DFT results

* ZnIr₂Rh₅ [No. 139]: r²SCAN reflectivity at 450 nm 71 %, reflectivity at 550 nm 77 %, reflectivity at 633 nm 78 %, reflectivity at 650 nm 78 %
* Hf3IrCu2 [P-3m1]: r²SCAN reflectivity at 450 nm 41 %, reflectivity at 550 nm 54 %, reflectivity at 633 nm 62 %, reflectivity at 650 nm 63 %